Computed values

| crystal | space group | method | remark | enthalpy of mixing ΔH_mix from the C2/m end members RhAgP₂O₈ and RhAuP₂O₈ [meV per atom] |
|---|---|---|---|---|
| AgAuO₁₆P₄Rh₂ | C2/m, No. 12 | BEEF-vdW | doubtful: it includes the strain energy of another functional's geometry | -0.111 |